DFT results

a Si vacancy near the interface of SiO2 on 4H-SiC(11-20), 0.7 Å into the 4H-SiC from interface 1, at a site bonded to 3 C + 1 O by HSE06 (remark: one site in one model; the defect moves or rebonds away from this site) -> total spin magnetization in charge state 0 0.00 Bohr magnetons, minimum C–C distance across the vacancy (q = 0) 1.54 angstrom